{"formula": "Ru(0001) slab with H adatoms in threefold fcc sites at full monolayer coverage", "case": "surface Ru atom (bonded to 2 H and 9 Ru; level with the adsorbate-free surface's top heavy atom) beside intact adsorbed CF2, coverage 0.99 per nm²", "xc": "PBEsol ΔSCF on r2SCAN+rVV10 geometries", "remark": "its lab check passed, but had no case like this; at best metastable, as a reacted form is lower; a bond of the surface opens", "Ru 3d5/2 BE (vs. EF, one-point calibration to experiment) [eV]": 279.75, "ruthenium 3d5/2 core-electron binding energy shift (ΔCEBE) from the same level in the substrate [eV]": -0.25}
{"formula": "Cr on Mo's site beside an adatom of H in free-standing monolayer 2H-MoSe2", "xc": "hybrid DFT (HSE06)", "remark": "the same atoms are lower as another defect; such sites, shapes and spins missed their lab check", "nearest-neighbour H–Se distance in charge state -1 [Å]": 1.49, "Δz of H above the outermost atomic plane (q = -1) [Å]": 1.17, "Bader charge of H for the defect in charge state -1 [e]": -0.09, "nearest-neighbour Cr–Se distance in charge state -2 [Å]": 2.41, "Bader charge of Cr for the defect in charge state -2 [e]": 1.10, "nearest-neighbour H–Se distance in charge state -2 [Å]": 1.49}
{"formula": "hydroxylated α-Al2O3(0001) surface with 15.3 nm⁻² of bridging OH", "case": "reaction O-H* + Ti(C5Me5)(OMe)3 → O-Ti(C5Me5)(OMe)2* + MeOH (first ligand exchange), 1.37 nm² cell", "xc": "rev-vdW-DF2//r2SCAN+rVV10", "remark": "r2SCAN+rVV10 missed its lab check on barriers", "barrier height ΔE‡ referenced to the adsorbed reactant state [eV]": 1.23, "energy of the transition state with respect to the infinitely separated reactants [eV]": 0.28, "overall ΔE‡ including the desorption step (greatest rise from any state to any that follows it) [eV]": 1.23}
{"formula": "α-GaN", "case": "B on the N site (B_N), charge -1, 1 unpaired electron, no free-carrier scattering, 1e20 defects/cm³", "xc": "HSE06 (partly with r2SCAN force constants) + T-matrix and Boltzmann transport", "remark": "the same calculation in r2SCAN missed its lab check on dopants that give free carriers; the defect's scattering is probably a little low; leaves out scattering by the defect's spin or reorientation; the change in the bonds probably reaches beyond the atoms calculated; from a small supercell, whose images affect the defect strongly", "average phonon-defect scattering rate at 1 THz due to force-constant changes only [ns⁻¹]": 0.60, "average phonon-defect scattering rate at 1.5 THz due to force-constant changes only [ns⁻¹]": 3.5, "average phonon-defect scattering rate at 2 THz due to force-constant changes only [ns⁻¹]": 13, "average phonon-defect scattering rate at 3 THz due to force-constant changes only [ns⁻¹]": 94, "average phonon-defect scattering rate at 4 THz due to force-constant changes only [ns⁻¹]": 84, "average phonon-defect scattering rate at 6 THz due to force-constant changes only [ns⁻¹]": 47}
{"formula": "gas-phase ligand exchange Pt(acac)2 + SiH(CH3)3 → PtH(acac) + Si(CH3)3(OC(CH3)(CHC(CH3)(O)))", "case": "acac: acetylacetonate", "xc": "ωB97X-D3(BJ)", "r_Si–O (new bond in product 2) [Å]": 1.68, "Mayer bond order of the new Si-O bond in the second product": 1.01, "Hirshfeld charge of the silicon atom in the second product [e]": 0.45}
{"formula": "Si(100)-(2×1), with one H on each dimer atom", "case": "band of the Si-H stretch of SiH bonded to three Si (one mode per cell) at the reacting site before the step Si-H* + B2H6 → Si-B2H5* + H2, 1.2 nm² cell", "xc": "r2SCAN+rVV10", "average interatomic distance in the bonds that stretch [Å]": 1.493, "Cartesian spring constant between the bonded atoms along the internuclear axis [eV/Å²]": 16.1}
{"formula": "gas-phase ligand exchange between BBr(CH2CH3)2 and Zn(C2H5)2 to form B(CH2CH3)3 and Zn(C2H5)Br", "xc": "PW6B95-D3(BJ)//ωB97X-D3(BJ)", "remark": "not checked against measurements", "enthalpy change of the reaction at 298 K [kJ mol⁻¹]": -97.3}
{"formula": "OH-bearing amorphous InGaZnO4 in reconstructed form, with OH exchanged for Br at 0.9 per nm²", "case": "recoil ejection of Br from the surface, kick along the outward normal to the Br atom, which has 1 Br-In bond to the surface and is outermost, 1.16 nm² cell at 0 K, one trajectory after a recoil of 4.526 eV", "xc": "r2SCAN molecular dynamics", "remark": "a learned potential made the glass", "vertical rise Δz of Br at 16.3 fs [Å]": 0.53, "vertical rise Δz of Br at 32.8 fs [Å]": 1.02, "vertical rise Δz of Br at 52.3 fs [Å]": 1.53, "vertical rise Δz of Br at 73.3 fs [Å]": 2.02, "vertical rise Δz of Br at 97.3 fs [Å]": 2.52, "vertical rise Δz of Br at 122.8 fs [Å]": 3.01}
{"formula": "adsorbed Zn monomer on the clean (001) surface of beta-Mo2N", "xc": "rev-vdW-DF2", "shortest distance to an Mo atom at the transition state of the lowest-barrier hop [Å]": 2.62, "height above the topmost atom of the clean surface at the saddle point of the lowest-barrier hop [Å]": 2.27, "q_Bader at the saddle point of the easiest hop [e]": 0.06, "size of the adatom's Hirshfeld spin moment at the activated state of the easiest hop [μB]": 0.00}
{"formula": "[Ru(C2O4)(H2O)4] = [Ru(C2O4)(OH)(H2O)3]⁻ + H⁺ in aqueous solution", "case": "ligand, in any protonation state: oxalate", "xc": "ωB97M-V/SMD//B3LYP-D4 with 12 explicit outer waters plus a DLPNO-CCSD(T) correction found without them", "remark": "the same calculation in ωB97M-V/SMD missed its lab check; the method's mean absolute error on like measurements is 1.9 log units", "−log₁₀ Ka (T = 25 °C)": 10.3}
{"formula": "rutile SnO2", "sg": "P42/mnm", "case": "Ir on Sn's site, charge +1, spin 1, about D2h symmetry, nucleus: Ir with 6 O at 1.94 to 1.97 Å, part of the defect and with the most spin", "xc": "DD-PBE0 on HSE06 geometries", "remark": "transition-metal guests' couplings missed their lab check; much of the isotropic part may be the PAW potential's error; the PAW potential made test molecules' isotropic parts too large; the orbital term is left out, and may be large; the isotropic part lacks core polarization", "isotropic ¹⁹³Ir hyperfine coupling a [MHz]": -86.4}
{"formula": "one oxygen atom introduced into the amorphous Pd80Si20 structure", "case": "mean over cells, at the highest saddle of the easiest endless path", "xc": "DFT (r2SCAN)", "remark": "a learned potential made the glass", "oxygen–host closest-approach distance [Å]": 1.97, "CN(O)": 5}
{"formula": "bare wurtzite ZnO(10-10)", "case": "band of the antisymmetric Zn-O stretch of O bonded to Mo and three Zn (the lower in wavenumber of 2 such; one mode per cell) at the reacting site after the step MoO2Cl2 → MoO2Cl* + Cl*, 1.3 nm² cell", "xc": "rev-vdW-DF2", "remark": "the product may have lower forms", "average interatomic distance in the bonds that stretch [Å]": 2.088}
{"formula": "β-Si3N4(0001) with 6.0 NH2 and 6.0 NH per nm²", "case": "band of the symmetric N-H stretch of weakly hydrogen-bonded NH2 bonded to Si (3 modes per cell) at the reacting site before the step N-H* + Si(nPr)(OMe)3 → N-Si(nPr)(OMe)2* + MeOH, 1.5 nm² cell", "xc": "DFT (PBEsol)", "remark": "not checked against measurements", "absolute IR intensity A per cell (E-field perpendicular to the surface) [km/mol]": 5.7}
{"formula": "hexagonal La2O3", "sg": "P-3m1", "case": "Ge on La's site next to N on O's site, charge 0, at a 4-fold site of O, C1 but nearly Cs symmetry, further mode above the host's phonon bands: the 2nd highest of 2, largest on an O with 1 Ge, 3 La, 5 O and 1 N as neighbours", "xc": "DFT (r2SCAN)", "harmonic frequency ω [cm⁻¹]": 617}
{"formula": "O vacancy near the interface of HfO2/SiO2 on Si(001) (model 2)", "case": "0.1 Å into the amorphous SiO2 from interface 3, the second interface of SiO2 with HfO2, at a site bonded to 1 Hf + 1 Si", "xc": "HISS", "remark": "one site in one model; a nearby site is lower; a lower state of another sort isn't counted; includes a wider rearrangement of the stack; not converged with the cell's size; the same calculation in HSE06 missed its lab check", "(+2/0) charge transition level above the Si VBM [eV]": 0.78}
{"formula": "rhombohedral LaAlO3", "case": "Si-vacancy pair (Si_Al–v_La), in its lowest form at each charge", "xc": "DD-r2SCAN", "remark": "rough, as the host's stress is far from linear; not checked against measurements", "ΔV_rel (q = -2, EF = EV) [Å3]": -6.6, "V_rel (q = -2, EF = CBM) [Å3]": -4.0, "∂E^f/∂ε_biax, (001) plane, tensile ε > 0, q = -2, EF = VBM [meV/%]": 208, "formation energy change per unit tensile strain under [100] uniaxial stress, q = -2, EF at the valence band maximum [meV/%]": 49}
{"formula": "bixbyite Y2O3", "case": "Al-Hf pair (Al_Y–Hf_Y), charge -1, C1 symmetry, local vibrational mode: the 2nd highest of 2 found about its light atoms, mainly a stretch of O-Al", "xc": "PBEsol at r2SCAN's lattice", "remark": "its lab check passed, but had no case like this", "harmonic frequency ω [cm⁻¹]": 641}
{"formula": "2H-AlN", "case": "Be-S pair (Be_Al–S_N), charge +1, spin 1/2, about Cs symmetry, nucleus: S with 1 Be at 2.04 Å and 3 Al at 2.21 to 2.30 Å, part of the defect, 3.11 Å from the atom with the most spin", "xc": "DD-PBE0 on HSE06 geometries", "³³S NQCC [MHz]": -2.39, "spin-up minus spin-down electron count in the atom's Voronoi cell [electrons]": 0.035}
{"formula": "monoclinic ZrO2", "sg": "P21/c", "case": "N on O's site next to Nb on Zr's site, charge -1, spin 1/2, on the O site with 4 Zr at a mean 2.21 Å, about C1 symmetry, nucleus: O with 3 Zr at 2.13 to 2.25 Å and 1 Nb at 2.28 Å, 2.28 Å from the atom with the most spin", "xc": "hybrid DFT (HSE06)", "¹⁷O isotropic hyperfine coupling constant [MHz]": -1.22, "uniaxial hyperfine constant b of the oxygen-17 nucleus (A∥ = a + 2b) [MHz]": -2.84, "¹⁷O nuclear quadrupole coupling e²Qq/h [MHz]": 0.54, "nuclear quadrupole coupling asymmetry η": 0.39, "spin-up minus spin-down electron count in the atom's Voronoi cell [electrons]": 0.023, "integrated p spin density inside the atomic PAW sphere [electrons]": 0.005}
{"formula": "bare rhodium (111) substrate", "case": "band of the symmetric Rh-O stretch of O bonded to C and three Rh (mixed with the motion of the slab's own bonds; skeletal bend at Rh bonded to O and 9 Rh; one mode per cell) at the reacting site before the step OMe* → O* + CH3* (earlier: OMe is adsorbed alone), 1.0 nm² cell", "xc": "r2SCAN+rVV10", "remark": "not checked against measurements", "absolute IR intensity A per cell (E-field perpendicular to the surface) [km/mol]": 1.2}
{"formula": "Ge", "sg": "Fd-3m", "case": "Pd on Ge's site at the 30° Shockley partial, Burgers vector 1/6⟨112⟩, line along ⟨110⟩, glide plane (111), core structure: glide set, with its core atoms paired along the line, one defect per 16.1 Å of line", "xc": "HSE06 on r2SCAN geometries", "remark": "not checked against measurements; an electronic state is unsure", "ground-state charge of the core-segregated defect with EF at the middle of the band gap [e]": -1, "lowest-formation-energy charge state in the bulk crystal, EF at midgap [e]": 0.00, "ε(0/-1) − E_VBM,bulk at the core [eV]": 0.32, "ε(-1/-2) − E_VBM,bulk at the core [eV]": 0.45, "(+1/0) transition level above the bulk valence band maximum for the defect in bulk material [eV]": 0.07, "(0/-1) transition level above the bulk valence band maximum for the defect in bulk material [eV]": 0.44}
{"formula": "Si3Ge (P-4m2) with Tl on 12.5% of the Ge sites (1.5×10²¹ cm⁻³)", "case": "ordered alloy, periodic array of neutral dopants, at the undoped r2SCAN lattice, no spin-orbit coupling", "xc": "TASK on r2SCAN geometries", "remark": "not checked against measurements", "E_VBM − EF (pristine host, rigid bands, equal hole concentration) [eV]": 0.479, "electronic density of states at EF from the undoped band structure, held rigid with the same number of valence band holes [per eV per cm³]": 5.3e+21}
{"formula": "short-circuited Ru(0001)/wurtzite Al0.67Sc0.33N(0001)/Ru(0001) capacitor", "case": "8 cation planes thick, ordered alloy with zigzag chains of the rarer cation, hcp Ru strained to fit the film, abrupt single-domain model, with 1 N added for each outermost cation at its top interface, at the top electrode", "xc": "RPBE on r2SCAN+rVV10 geometries", "remark": "the same calculation in r2SCAN+rVV10 missed its lab check; includes any change in the interface's bonding", "n-type Schottky barrier for P away from the electrode relative to P toward it [eV]": 0.46}
{"formula": "SiO2 on Si0.75Ge0.25(110) strained to Si", "case": "Si dangling bond (backed by three Si, a centre of the Pb family) near the interface, 0.9 Å into the Si0.75Ge0.25 from interface 1, total charge 0, reaction: Si-H → bare Si + H on a nearby anion", "xc": "hybrid DFT (HSE06)", "remark": "one path at one site in one model; this method missed its lab check", "forward barrier height [eV]": 2.05, "reverse energy barrier [eV]": 0.04, "reaction energy, ΔE [eV]": 2.02}
{"formula": "the reaction Si3H8* → SiH3SiHSiH3* + H* on Co/Si-terminated CoSi(100) precovered with 3.4 CO per nm²", "case": "1.17 nm² cell", "xc": "harmonic transition-state theory on RPBE//rev-vdW-DF2", "remark": "an adsorbate has partly split; the barrier may be too low, as DFT didn't follow the whole path", "log10(k_rev/s⁻¹) at 300 °C, per site at unit coverages": 5.7}
{"formula": "polar orthorhombic (Pca21) HfO2 with C on 1.56% of the anion sites and compensating vacancies on 1.56% of the O sites", "case": "stress-free, Hf32CO62 cell, uniform polarization reversal with oxygen crossing the cation planes, through Pbcm", "xc": "r2SCAN+rVV10", "remark": "not checked against measurements", "ferroelectric switching barrier [meV per formula unit]": 189.6, "relative energy of the reversed state (initial state = 0, dopants not redistributed) [meV per formula unit]": 0.1, "½ΔP on switching, c-axis component [μC cm⁻²]": 74.1}
{"formula": "gaseous Si(OMe)3", "case": "name: trimethoxosilicon", "xc": "binary-encounter-Bethe (BEB) theory on G0W0 levels//ωB97X-D3(BJ)", "remark": "not checked against measurements", "total ionisation cross section σ_ion for 8 eV electrons [Å²]": 0.00362, "total ionisation cross section σ_ion for 10 eV electrons [Å²]": 0.221, "total ionisation cross section σ_ion for 12 eV electrons [Å²]": 0.592, "total ionisation cross section σ_ion for 15 eV electrons [Å²]": 2.05, "total ionisation cross section σ_ion for 20 eV electrons [Å²]": 5.52, "total ionisation cross section σ_ion for 30 eV electrons [Å²]": 11.0}
{"formula": "clean β-Ga2O3(010) slab", "case": "C atom (in C2H5; bonded to 3 H and C) of reacted ZnEt2 (split into C2H5Zn (on Ga and O) and C2H5 (on Ga)), coverage 0.73 per nm²", "xc": "HSE06 ΔSCF on r2SCAN+rVV10 geometries", "remark": "not checked against measurements; the surface is metastable, as it has a lower form; other products may be lower", "C 1s XPS binding-energy shift relative to C bonded to 3 H and C in gaseous diethylzinc (DEZ) [eV]": 0.24}
{"formula": "(101) surface of α-cristobalite SiO2 with 4.9 Q³ silanols/nm²", "case": "band of the O-H stretch of weakly hydrogen-bonded OH bonded to Hf and Si (mixed with the O-H stretch of hydrogen-bonded OH bonded to Si; one mode per cell) at the reacting site after the step O-HfCl3* + glycol → O-HfCl2(OCH2CH2OH)* + HCl (earlier: HfCl4 binds at O-H and loses Cl as HCl), 1.6 nm² cell", "xc": "r2SCAN+rVV10", "remark": "the product may have lower forms", "average interatomic distance in the bonds that stretch [Å]": 0.971, "Cartesian spring constant between the bonded atoms along the internuclear axis [eV/Å²]": 45.7, "proportion of the band due to the named motion [%]": 77, "hydrogen-bonding distance r(H···O) [Å]": 2.60}
{"formula": "the product complex of the gas-phase protolysis Sc(N(CH3)2)3 + N2H4 → Sc(N(CH3)2)2(NH2NH) + HN(CH3)2", "case": "singlet", "xc": "ωB97X-D3(BJ)", "Sc–N distance (bond broken in the reaction) [Å]": 2.31, "Mayer bond order of the Sc–N bond broken in the reaction": 0.32, "H–N distance (bond broken in the reaction) [Å]": 3.13, "Mayer bond order of the H–N bond broken in the reaction": 0.00, "d(Sc–N) for the bond formed by the reaction [Å]": 2.05, "Mayer bond order for the scandium–nitrogen bond established in the course of the reaction": 1.07}
{"formula": "a-InGaZnO (In:Ga:Zn = 3:1:1)", "case": "O atom (bonded to 1 In, 1 Ga and 1 Zn; to 3 In and 1 Ga without the defect; 3.30 Å from the defect) at interstitial H (charge -1; as a hydroxyl; nearest metals Ga at 2.4 Å, Ga at 2.4 Å, In at 3.0 Å, In at 3.0 Å and Zn at 3.3 Å)", "xc": "LAK on r2SCAN geometries", "remark": "such values missed their lab check; a learned potential made the glass; metals trap two of the electrons, and in HSE06 such forms are almost never as stable as charge +1; includes a lasting rearrangement of the glass", "oxygen-17 quadrupolar coupling C_Q [MHz]": 5.16}